Simulation summary

Crystal; System; Functional; Remark; Result
interstitial C near the interface of SiO2 with the polar 4H-SiC faces, (0001) and (000-1); 2.1 Å into the amorphous SiO2 from interface 1, the Si face, (0001), of 4H-SiC against SiO2, bonded to 1 O at charge +2, bonded to 1 H + 1 O + 1 Si at charge -1; r²SCAN; "one site in one model; a metastable level in HSE06; its rebonding leaves an atom further out short of a bond; the defect moves or rebonds away from this site; its depth differs with its charge; the same calculation in HSE06 missed its lab check"; thermodynamic transition level ε(+2/+1) relative to the 4H-SiC valence band maximum 1.08 eV
interstitial C atom close to the interface between Al2O3 and 4H-SiC(0001); 3.6 Å into the 4H-SiC from interface 2, the C face, (000-1), of 4H-SiC against Al2O3, bonded to 1 C + 3 Si at charge +2, bonded to 1 C + 3 Si at charge -2; HSE; "one site in one model; not converged with the cell's size; this method missed its lab check"; "thermodynamic transition level ε(+2/0) relative to the 4H-SiC valence band maximum 1.07 eV; (+2/0) level below E_C of 4H-SiC 2.07 eV; trap energy E_T − E_V for the +2/0 transition, with respect to the a-Al2O3 valence band 3.59 eV; depth of the (+2/0) defect level below the conduction band edge of amorphous Al2O3 1.85 eV; thermodynamic transition level ε(0/-1) relative to the 4H-SiC valence band maximum 1.93 eV; (0/-1) level below E_C of 4H-SiC 1.20 eV"